DFT results

Compound, Space group, System, Theory, Remark, Isotropic part of the zinc-67 hyperfine coupling [MHz], ⁶⁷Zn anisotropic hyperfine constant b (A∥ = a + 2b) [MHz]
wurtzite ZnO, P63mc, "K on Zn's site, charge 0, spin 1/2, about Cs symmetry, nucleus: Zn with 4 O at 1.94 to 2.07 Å, 2.07 Å from the atom with the most spin", HSE06, the isotropic part lacks core polarization, -12.1, 1.59